When the (010) surface of La3SiI5 in P-1 (8.7 Å film) is calculated with HSE06, the calculated band gap E_g is 1.00 eV.
When Sc_Sr in Sr2TiRuO6 in P4/mmm (1/8 substitution) is calculated with PBE, the lattice parameter a is 5.561 Å, the unit-cell parameter c is 3.924 Å, the average of the 12 shortest interatomic distances from the doping site is 2.667 Å and the relative change in mean atomic volume is -0.978 %.
We ran HSE06 on the (11-20) surface of BaAgAs in P63/mmc (6.8 Å film) and found that its electron affinity is 3.40 eV.
When Sn2SiGeO8 in Imm2 is calculated with PBEsol, the CBM effective mass is 0.23 m₀.
We ran PBE+D4 on a (100)-oriented surface of CsRbGa2S4 in C2 (10.6 Å slab) and found that its electron affinity is 2.52 eV.
When a free-standing 2D crystal of SnGeBi4Te8 in C2/m (1L nanosheet) is calculated with r²SCAN+rVV10, the electron affinity is 4.21 eV.
We ran PBEsol on F_O (site 1 of 2) in Mg2SiO4 in P-3m1 (1/24 substitution) and found that its substitution energy is 2.93 eV.
We ran PBE+D3(BJ) on a free-standing 2D crystal of In2SeS in P-3m1 (2 layers thick) and found that its CBM effective mass is 0.17 m₀.
When Mg substituting for Cd in Ti2CdPb in Pmmm (1 in 8) is calculated with WC (remark: doubtful: it includes the strain energy of another functional's geometry), the substitution energy is 0.25 eV.
We ran PBE on a (11-20)-oriented surface of CdHgS2 in P3m1 (6.2 Å slab) and found that its electron affinity is 4.23 eV.
When the (11-20) surface of VWCN in R3m (4.5 Å film) is calculated with MACE-MPA-0 (machine-learned potential), the specific surface energy is 2.24 J/m^2.
We ran SevenNet-l3i5 (machine-learned potential) on PdAu7 in Fm-3m and found that its incompressibility is 151 GPa.